HISS gives C_O near the a-Al2O3/bixbyite In2O3(001) interface (6.2 Å into the bixbyite In2O3 from interface 1) (remark: one site in one model; a metastable level in HSE06; includes a wider rearrangement of the stack; the same calculation in HSE06 missed its lab check) an E(+3/+2) − EV in bixbyite In2O3 of 2.81 eV.